At the DFT (r2SCAN) level, CuAu<sub>6</sub> (space group P4/mmm) (remark: metallic, and in good metals electrons carry most of the heat) shows an electronic contribution to the thermal conductivity at 300 K (Wiedemann–Franz law) of 120 W/mK, a B/G of 7.09, a speed of sound (longitudinal) of 3.15 km s⁻¹, a transverse acoustic velocity of 1.09 km s⁻¹, a Debye sound velocity v<sub>D</sub> of 1.23 km s⁻¹, a Debye temperature (Θ<sub>D</sub>) of 140 K and a minimum lattice thermal conductivity of 0.43 W/mK.
At the DFT (r2SCAN) level, La<sub>3</sub>Mg<sub>2</sub>In (space group P4/mmm) (remark: metallic, and in good metals electrons carry most of the heat) shows an electronic thermal conductivity at 300 K from the Wiedemann–Franz law (PBEsol) of 7.7 W/mK, a B/G of 1.93, a speed of sound (longitudinal) of 3.42 km s⁻¹, a transverse acoustic velocity of 1.89 km s⁻¹, a Debye sound velocity v<sub>D</sub> of 2.11 km s⁻¹, a Debye temperature (Θ<sub>D</sub>) of 199 K and a minimum lattice thermal conductivity of 0.40 W/mK.
According to DFT (r2SCAN), TiMoP<sub>2</sub> (space group P-3m1) (remark: metallic, and in good metals electrons carry most of the heat) has an electronic thermal conductivity at 300 K from the Wiedemann–Franz law (PBEsol) of 25 W/mK, a B/G of 1.47, a speed of sound (longitudinal) of 7.67 km s⁻¹, a transverse acoustic velocity of 4.58 km s⁻¹, a Debye sound velocity v<sub>D</sub> of 5.07 km s⁻¹, a Debye temperature (Θ<sub>D</sub>) of 615 K and a minimum lattice thermal conductivity of 1.6 W/mK.
At the DFT (r2SCAN) level, tantalum diantimonide (space group C2/m) (remark: metallic, and in good metals electrons carry most of the heat) shows an electronic thermal conductivity at 300 K from the Wiedemann–Franz law (PBEsol) of 16 W/mK, a B/G of 1.39, a speed of sound (longitudinal) of 4.55 km s⁻¹, a transverse acoustic velocity of 2.76 km s⁻¹, a Debye sound velocity v<sub>D</sub> of 3.05 km s⁻¹, a Debye temperature (Θ<sub>D</sub>) of 321 K and a minimum lattice thermal conductivity of 0.70 W/mK.